Crystal  Space group  System  Theory  Remark  Result
Hg₂ZnTe₃  No. 139  -  HSEsol  -  density of states within about 0.2 eV of the Fermi level 0.357 states/eV per atom
Ru6PtPd  Fm-3m  -  r2SCAN  -  density of states within about 0.2 eV of the Fermi level 1.073 states/eV per atom
Ca₄AgSnN₂  No. 38  uniaxial strain ε = -1.2% along [001]  r2SCAN-L  -  density of states within about 0.2 eV of the Fermi level 0.261 states/eV per atom
Sc₄ZrNi₅  No. 123  [001]–[100] shear strain: +4.5%  r2SCAN  -  density of states within about 0.2 eV of the Fermi level 0.752 states/eV per atom; energy relative to the unstrained cell 5.158 meV/atom; shear stress 2.201 GPa
CoCu₆  No. 166  -  r2SCAN  -  density of states within about 0.2 eV of the Fermi level 0.382 states/eV per atom; spin polarisation near the Fermi level -26.83 %; largest spin moment on one atom 1.874 μB
Ca2Rh3Pt  R-3m  at 7.5 GPa  PBEsol+SOC  -  density of states within about 0.2 eV of the Fermi level 0.783 states/eV per atom
CoNiCl₆  No. 162  -  PBEsol  -  density of states within about 0.2 eV of the Fermi level 0.493 states/eV per atom; spin polarisation near the Fermi level 96.66 %; largest spin moment on one atom 0.781 μB
β-Cr₂N  No. 162  at 8 gigapascals  LAK  -  density of states within about 0.2 eV of the Fermi level 0.976 states/eV per atom
SrAg₄Ge₃  No. 123  -  SCAN+rVV10  -  density of states within about 0.2 eV of the Fermi level 0.354 states/eV per atom
hcp Al  -  -  OFR2  -  density of states within about 0.2 eV of the Fermi level 0.415 states/eV per atom; mean Fermi velocity 14.39 10⁵ m/s
Mn₂Fe₅Pt₃  No. 10  using the Mn₂Fe₅Ni₃ cell parameters  r2SCAN  doubtful  density of states within about 0.2 eV of the Fermi level 0.623 states/eV per atom; spin polarisation near the Fermi level 10.65 %; largest spin moment on one atom 2.757 μB
TaSiSe2  P63/mmc  -  HSE06  -  density of states within about 0.2 eV of the Fermi level 0.310 states/eV per atom; shear modulus (Hill average) 38.10 GPa; Young's modulus (Hill average) 97.31 GPa; elastic constant C11 147.6 GPa; elastic constant C12 35.18 GPa; elastic constant C13 21.99 GPa